Computed values

Q: What does DFT (r2SCAN) give for an O atom (bonded to 3 In and 1 Ga; 3.20 Å from the defect) at an O vacancy holding one H (charge -1; as H on metal; the missing O was bonded to 2 In and 1 Ga; nearest metals Ga at 1.9 Å, In at 2.3 Å, In at 2.5 Å, In at 3.6 Å and Ga at 3.7 Å) in non-crystalline In-Ga oxide of metal composition In:Ga = 1:1 (remark: not checked against measurements; a learned potential made the glass; it may ionize in a larger cell; metals trap two of the electrons, and in HSE06 such forms are almost never as stable as charge +1; without the cell's charged background, about 0.2 eV higher per unit of positive charge; with the core hole its sign may differ)?
A: The initial-state O 1s core-level shift (CLS) from the mean O binding energy in the defect-free film is 0.66 eV and the initial-state O 1s core-level binding energy shift relative to the same atom in the defect-free structure is 0.04 eV.

Q: What does RPBE//r²SCAN+rVV10 give for Si(111) (top Si atoms each bonded to one OH) after replacing 2.6 OH/nm² with Cl (cell area 1.15 nm²) (remark: r2SCAN+rVV10 missed its lab check on level shifts)?
A: The shift of the vacuum level from the unmodified surface, relative to the potential deep in the slab is 0.65 eV.

Q: What does r²SCAN+rVV10//rev-vdW-DF2 give for SiH3OC(CF3)(CHC(CF3)(O))* → SiH2OC(CF3)(CHC(CF3)(O))* + H* on Rh(100) (remark: not checked against measurements)?
A: The energy change of the surface reaction, each species adsorbed on its own is -1.30 eV.

Task: estimate the PBEsol on HSE06 geometries result for a Ca–Zr defect pair (Ca_{Y}–Zr_{Y}) in cubic Y2O3 in Ia-3 (charge +1, spin 1/2, on the Y site with 6 O at a mean 2.28 Å and the Y site with 6 O at a mean 2.28 Å, about C1 symmetry, nucleus: O with 3 Y at 2.24 to 2.29 Å and 1 Ca at 2.35 Å, 2.95 Å from the atom with the most spin).
Answer: isotropic ¹⁷O hyperfine constant A_iso -1.67 MHz, A_dip(¹⁷O) (A∥ = A_iso + 2A_dip) -7.15 MHz, ¹⁷O quadrupolar coupling constant CQ 0.95 MHz and spin density integrated over the atom's Voronoi cell 0.047 electrons

Q: What does r²SCAN+rVV10 give for the reaction GeH3Cl(g) → GeH3* + Cl* (dissociative adsorption) at the two atoms of one dimer (bare Ge and bare Ge) on otherwise H-covered Ge(001)-2×1 (2.56 nm² cell)?
A: The length of the newly formed Ge-Ge bond in the product is 2.42 angstrom and the length of the newly formed Cl-Ge bond in the product is 2.20 angstrom.

Q: What does optB88-vdW//rev-vdW-DF2 give for BH_ads → B_ads + H_ads on the (111) surface of platinum (remark: the same calculation in rev-vdW-DF2 missed its lab check)?
A: The barrier height from the adsorbed reactant to the transition state is 0.67 eV.

Q: What does harmonic transition-state theory on optB88-vdW//rev-vdW-DF2 give for *CH3OH → *CH2OH + *H on C2H5*-precovered Ru(0001), 5.9 C2H5* nm⁻² (A = 1.02 nm²) (remark: the same calculation in rev-vdW-DF2 missed its lab check on clean surfaces' barriers; the barrier may be too high, as the path starts above the reactants' lowest state)?
A: The log10 of the forward rate constant in s⁻¹ at 200 °C is -0.1, the log10 of the forward rate constant in s⁻¹ at 300 °C is 1.9, the log10 of the forward rate constant in s⁻¹ at 400 °C is 3.4, the 300 °C reverse rate constant per site at unit coverages, log10(k/s⁻¹) is 6.1 and the log10(reaction probability per collision from the gas) at 300 °C, site blocking by the layer ignored is -10.4.

Q: What does LDA on r²SCAN+rVV10 geometries give for a substrate-free HfO2 film with a thickness of 6 cation layers, cut parallel to the (001) plane of the polar Pca21 crystal (polar axis c, 1×2 cell, with 2 × (OH⁻ added on the positive face and H⁺ added on the negative face), doped with 1 N for O and 1 F for O per 52 Å² cell, dopants in the outermost cation layer at the polarization's positive face) (remark: not checked against measurements; includes a lasting rearrangement of the host)?
A: The N substitution energy, HF and NH3 consumed and H2O produced is 0.266 eV per N.

Q: What does HSE06-D3(BJ)//r²SCAN+rVV10 give for the reaction O-Ti(OiPr)3* + H2O → O-Ti(OH)(OiPr)2* + iPrOH (co-reactant's ligand exchange; following O-H* + Ti(OiPr)4 → O-Ti(OiPr)3* + iPrOH; the grafted Ti is bonded to two O and one OH of the surface) on hydroxylated m-ZrO2(001) with 7.5 bridging OH per nm² (simulation cell of area 1.07 nm²)?
A: The lowest unoccupied eigenvalue of the final-state slab (E_vac = 0, any gas-phase product removed) is -1.72 eV.

Task: estimate the HSE06 ΔSCF on r²SCAN geometries result for a Zn atom (neighbours O at 1.92, 1.92 and 2.03 Å; H at 1.70 Å; nearest metal Ga at 2.96 Å; 1.7 Å from the defect) at an O vacancy holding one H (charge -1; as H on metal; the missing O was bonded to 2 In and 2 Zn; nearest metals Zn at 1.8 Å, Zn at 1.9 Å, In at 2.4 Å, In at 3.1 Å and Zn at 3.5 Å) in In-Ga-Zn oxide (amorphous, 2:1:3 metal atomic ratio) (remark: not checked against measurements; a learned potential made the glass; the structure isn't a minimum in HSE06; it may ionize in a larger cell; metals trap two of the electrons, and in HSE06 such forms are almost never as stable as charge +1; without the cell's charged background, about 0.2 eV higher per unit of positive charge).
Answer: ΔEB(Zn 2p) with respect to the pristine-film Zn average 0.33 eV

Q: What does DFT (r2SCAN) give for F trapped at a vacancy of V in VC in Fm-3m (F next to 5 V and 10 C, host C displaced off the lattice sites, including the vacancy's formation, F taken from HF with release of H2, removed V referred to the pure element) (remark: not checked against measurements; run without spin, though r2SCAN would give the crystal moments)?
A: The energy of solution ΔE_sol (ZPE not included) is 3.75 eV and the zero-point-corrected energy of solution ΔE_sol is 3.69 eV.

Task: estimate the G0W0@ωB97X-D3(BJ)//ωB97X-D3(BJ) result for gaseous c-C4H2F6 (name: 1,1,2,2,3,3-hexafluorocyclobutane) (remark: not checked against measurements).
Answer: IE of occupied level 13, numbered from the top with degenerate levels merged 20.3 eV, IE of occupied level 14, numbered from the top with degenerate levels merged 20.8 eV, IE of occupied level 15, numbered from the top with degenerate levels merged 21.8 eV, IE of occupied level 16, numbered from the top with degenerate levels merged 23.6 eV, IE of occupied level 17, numbered from the top with degenerate levels merged 24.0 eV and IE of occupied level 18, numbered from the top with degenerate levels merged 28.5 eV

Q: What does r²SCAN ΔSCF on r²SCAN+rVV10 geometries give for a Cl atom (in ClH2Si; bonded to Si) of the adsorbed product of the step SiH2Cl2 → SiH2Cl* + Cl* on Au(111) (clean surface) (coverage 0.86 × 10¹⁴ cm⁻²) (remark: its lab check passed, but had no case like this; the real surface's full reconstruction is left out; the product may have lower forms)?
A: The Cl 2p3/2 core-level binding energy relative to EF (calibrated against one experimental peak) is 198.73 eV.

Task: estimate the r²SCAN-D4//ωB97X-D3(BJ) result for the gas-phase protolysis Pt(CH3O)(MeCp)(CH3)2 + CH3OH → Pt(CH3O)2(MeCp)(CH3) + CH4 (remark: the same calculation in ωB97M-V missed its lab check on transition metals' reaction enthalpies).
Answer: ΔH_rxn at 298 K 10.1 kJ mol⁻¹

Q: What does RPBE at r²SCAN's lattice give for a Be–vacancy defect pair (Be_{Al}–V_{N}) in AlN (Cs-symmetric defect, net charge +1)?
A: The interatomic distance d_Be–N from the defect Be, averaged over 3 adjacent N atoms is 1.700 angstrom.

Task: estimate the RPBE//r²SCAN+rVV10 result for the reaction Hf(C2H5)* + 3 F* → Hf vacancy + HfF3(C2H5)(g) at a top Hf atom (originally bonded to 6 F; already out on the surface, 6.3 Å from its lattice site) on fluorinated monoclinic HfO2(-111), with 18.3 F per nm² (in a rebuilt form of the surface, 1.31 nm² cell) (remark: not checked against measurements; the surface has many rebuilt forms, and lower ones may exist; the surface is metastable, as it has a lower form).
Answer: energy change on desorption of the etch product 0.72 eV

Q: What does DFT (r2SCAN) give for an O atom (bonded to 1 In, 1 Ga and 1 Zn; 3.05 Å from the defect) at an O vacancy (charge +2; the missing O was bonded to 1 In and 2 Ga; nearest metals Ga at 2.0 Å, In at 2.4 Å, Ga at 3.0 Å, Ga at 3.1 Å and Ga at 3.2 Å) in amorphous In-Ga-Zn oxide (In:Ga:Zn = 1:2:1) (remark: not checked against measurements; a learned potential made the glass; without the cell's charged background, about 0.2 eV higher per unit of positive charge; with the core hole its sign may differ)?
A: The initial-state O 1s core-level shift (CLS) from the mean O binding energy in the defect-free film is 0.11 eV and the initial-state O 1s core-level binding energy shift relative to the same atom in the defect-free structure is 0.21 eV.

Task: estimate the harmonic transition-state theory on r²SCAN+rVV10//rev-vdW-DF2 result for the elementary step MoCl5* → MoCl4* + Cl* on tetragonal MoSi2(112) (Si termination) with CH3 pre-adsorbed at 6.5 per nm² (A = 1.24 nm²) (remark: the same calculation in rev-vdW-DF2 missed its lab check on clean surfaces' barriers; the layer has a lower arrangement that the search missed; the surface itself rearranges; may include a further rebuilding of the surface; any barrier to entering the layer is left out; may be too fast, as any rise to the separated fragments isn't counted).
Answer: log10(reaction probability per collision from the gas) at 300 °C, site blocking by the layer ignored 0.0

Task: estimate the DFT (r2SCAN) result for an In atom (bonded to 6 O; 3.87 Å from the defect) at interstitial H (charge -1; as H on metal; nearest metals Zn at 1.6 Å, Zn at 1.8 Å, Zn at 2.2 Å, Zn at 3.3 Å and Zn at 3.3 Å) in non-crystalline In-Zn oxide of metal composition In:Zn = 1:5 (remark: not checked against measurements; a learned potential made the glass; usually not the lowest form at this charge; includes a lasting rearrangement of the glass; without the cell's charged background, about 0.2 eV higher per unit of positive charge; with the core hole its sign may differ).
Answer: initial-state In 1s core-level shift (CLS) from the mean In binding energy in the defect-free film -0.54 eV and initial-state In 1s core-level binding energy shift relative to the same atom in the defect-free structure 0.00 eV

Task: estimate the LC-ωPBE-D3(BJ)/SMD//B3LYP-D4 result for the aqueous cleavage of the Si-Si bond of Si(OH)-Si at a corner of a ten-atom cage cut from silicon and capped with H, as on a (111) face (a cluster model of silicon) by NH2O⁻ (3 further explicit waters, etchant at 1 mol/L, associative path) (remark: this method missed its lab check).
Answer: G(reactant complex) − G(separated reactants) at 25 °C -25.0 kJ mol⁻¹, ΔG_TS1 referenced to the separate reactants (Si–O bond making and H transfer, T = 25 °C) 16.1 kJ mol⁻¹, G_rel of the 1st intermediate (adduct, T = 25 °C, referenced to separated reactants) 0.2 kJ mol⁻¹, free energy of intermediate 2, with the bond cleaved and a new group on the centre, relative to the isolated reactants at 25 °C 13.2 kJ mol⁻¹, free energy of the third activated complex (H transfer) relative to the sum of the individual reactant free energies at 25 °C 31.0 kJ mol⁻¹ and Gibbs free energy of the product complex relative to the separated reactants at 25 °C -68.2 kJ mol⁻¹

Task: estimate the DFT (r2SCAN) result for an O atom (bonded to 1 Ga and 3 Zn; 3.72 Å from the defect) at interstitial H (charge -1; as a hydroxyl; nearest metals Zn at 2.5 Å, Zn at 2.5 Å, Zn at 3.3 Å, Zn at 3.4 Å and Zn at 3.6 Å) in non-crystalline Ga-Zn oxide of metal composition Ga:Zn = 1:5 (remark: not checked against measurements; a learned potential made the glass; it may ionize in a larger cell; metals trap two of the electrons, and in HSE06 such forms are almost never as stable as charge +1; without the cell's charged background, about 0.2 eV higher per unit of positive charge; with the core hole its sign may differ).
Answer: initial-state O 1s core-level shift (CLS) from the mean O binding energy in the defect-free film 0.18 eV and initial-state O 1s core-level binding energy shift relative to the same atom in the defect-free structure -0.08 eV

Q: What does DFT (r2SCAN) give for a Ca–vacancy defect pair (Ca_{Ga}–V_{O}) in β-Ga2O3 (O site with 3 Ga neighbours at a mean 1.91 Å and Ga site with 6 O neighbours at a mean 2.00 Å, magnetic moment 0 μ_B at q = +1 and 1 μ_B at q = 0) (remark: one charge is never the lowest (negative U); such values missed their lab check)?
A: The energy released on relaxing charge state +1 from the equilibrium geometry of charge state 0 to its own is 1.92 eV.

Q: What does PBEsol ΔSCF on HSE06 geometries give for an Al atom (bonded to 1 H at 1.67 Å and 3 O at 1.73 to 1.77 Å; bonded to the added H; 0.4 Å into the amorphous Al2O3 from the interface) at an O vacancy with added H (charge +1; 0.8 Å into the amorphous In3GaZn2O8 from the interface) in a stack of amorphous Al2O3 on an amorphous In3GaZn2O8 substrate (remark: atoms' shifts narrowly missed their lab check; one small model of the interface; the frozen core made Al's shifts 12% off in test molecules)?
A: The EB − ⟨EB⟩ for Al 2p (average taken inside the amorphous Al2O3 without the defect) is 0.17 eV, the initial-state term of the Al 2p XPS chemical shift, measured from the mean peak position within the amorphous Al2O3 layer of the model without the defect is 0.51 eV and the final-state shift ΔEFS(Al 2p) vs. the mean line inside a-Al2O3 without the defect is -0.34 eV.

Task: estimate the DFT (PBEsol) result for a S–vacancy defect pair (S_{O}–V_{O}) in α-quartz GeO2 (in the lowest-lying minimum on its diffusion path) (remark: a rival form or path lies close; depends on the cell's size; not checked against measurements).
Answer: relaxation volume in charge state +2 with the Fermi level at the valence band maximum -3.6 Å³ and relaxation volume for q = +2, EF at the CBM 6.4 Å³

Task: estimate the B2GP-PLYP-D3(BJ)//ωB97X-D3(BJ) result for the gas-phase dissociative ionization e⁻ + NiF(iPr-amd) → Ni(iPr-amd) + F⁺ + 2 e⁻ (iPr-amd: N,N'-diisopropylacetamidinato) (remark: not checked against measurements).
Answer: thermochemical onset at 0 K 21.94 eV

Q: What does HISS give for an O vacancy with 2 La in place of 2 Hf beside it near the interface of orthorhombic HfO2(100) on amorphous SiO2 (0.3 Å into the orthorhombic HfO2 from interface 1) (remark: one site in one model; a metastable level in HSE06; involves a charge at which the stack's own anions bond to each other; the same calculation in HSE06 missed its lab check)?
A: The trap energy above the o-HfO2 valence band maximum, +2/+1 transition is 2.05 eV.

Task: estimate the hybrid DFT (HSE06) result for a Li–Zn defect pair (Li_{Ga}–Zn_{Ga}) in GaN (spin magnetic moments of 1 and 0 μB in charge states -2 and -3, respectively) (remark: the pair isn't bound at some charges; such values missed their lab check).
Answer: 0 K emission peak width (FWHM) for capture of a VBM hole by the -3 charge state 0.38 eV

Q: What does RPBE on r²SCAN geometries give for the recoil ejection of AlF from the surface of initially clean α-Al2O3(0001) after substitution of O by 2 F (10.2 nm⁻²) (Al at z_top − 2.74 Å (z_top = highest atom), AlF kicked as one unit along the outward normal with its shared ligands, bonded to the surface via 1 Al-O, 3 Al-F and 1 F-Al, A = 1.37 nm², T = 0 K) (remark: not checked against measurements)?
A: The unrelaxed removal energy of neutral AlF (all atoms fixed) is 11.74 eV.

Task: estimate the r²SCAN on r²SCAN+rVV10 geometries result for a freestanding (001)-oriented monoclinic HfO2 (P21/c) thin film with a thickness of 6 cation layers (2×1 cell, bare, 1 Be and 1 V_O per 53 Å² cell with Be substituted for Hf, dopants in the middle layers) (remark: not checked against measurements; the doped film is only metastable).
Answer: energy of solution per Be ion, wurtzite BeO taken up, monoclinic HfO2 given off 2.820 eV per Be and magnitude of the doping-induced change in the vacuum-level step 0.97 eV

Task: estimate the RPBE result for Ga diffusing along the Σ11 (113)[1-10] STGB of fcc Ir (remark: the same calculation in r2SCAN missed its lab check).
Answer: activation energy for diffusion along [1-10] (including any defect formation energy) 2.45 eV, activation energy for diffusion along [33-2] (including any defect formation energy) 3.50 eV, activation energy in the easiest direction minus the bulk value -1.28 eV and Qgb − Qv + E_seg (minimum over directions, E_seg < 0 for segregation) -1.60 eV

Task: estimate the rev-vdW-DF2 result for the reaction Hf(N(CH3)2)3Cp(NH)* → Hf(HN(CH3)2)(N(CH3)2)2CpN* on Hf/N-terminated HfN(100) (remark: this method missed its lab check).
Answer: barrier height from the adsorbed reactant to the transition state 2.80 eV

Q: What does binary-encounter-Bethe (BEB) theory on G0W0 levels//ωB97X-D3(BJ) give for gaseous CoCl(NH2) (name: amidochlorocobalt) (remark: not checked against measurements)?
A: The total electron-impact ionization cross section at 70 eV is 9.55 Å², the total electron-impact ionization cross section at 100 eV is 9.58 Å², the total electron-impact ionization cross section at 200 eV is 8.15 Å², the total electron-impact ionization cross section at 500 eV is 5.16 Å² and the total electron-impact ionization cross section at 1000 eV is 3.24 Å².